Computed values

Crystal  Space group  System  Method  ΔE_f [eV]
Pb2CdS2Se  P-3m1  neutral Se vacancy (V_Se), supercell size: 24 atoms, reference: pure elements  MACE-MPA-0 (machine-learned potential)  1.79
TiW2B6  R-3m  neutral W vacancy (V_W), supercell size: 36 atoms, reference: pure elements  DFT-r2SCAN  -0.84